Simulation summary

[r2SCAN] RhPt4In [C2/m]: volume = 15.7 Å³/atom
[r2SCAN+rVV10] KNpTeSe [R3m]: volume = 33.7 Å³/atom